{"compound": "tetragonal MgCdY6Zn4", "space_group": "P4/mmm", "method": "MACE-MPA-0 (machine-learned potential)", "shear modulus (Hill average) [GPa]": 27.74, "Young's modulus (Hill average) [GPa]": 70.57, "elastic constant C11 [GPa]": 76.57, "elastic constant C12 [GPa]": 38.65, "elastic constant C13 [GPa]": 41.91, "elastic constant C33 [GPa]": 66.83}
{"compound": "trigonal PdNi6Ag3Sn2", "space_group": "P-3m1", "method": "DFT (PBEsol)", "density of states within about 0.4 eV of the Fermi level [states/eV per atom]": 0.783}